Crystal; Case; Theory; Remark; Vertical level for charge 0 → +1 above the VBM of monolayer WS2 [eV]; Structural relaxation energy after vertical charging, q = 0 to q = +1 [eV]; Total mass-weighted displacement, +1/0 [amu^½ Å]
substitutional W on the Hf site near the interface of amorphous HfO2 on monolayer WS2; within a-HfO2, 2.8 Å beyond interface 1, first shell of 6 O; HSE06+D3(BJ); "one site in one model; one charge is only metastable; not converged with the cell's size; this method missed its lab check; includes rebonding"; 1.56; 1.40; 7.0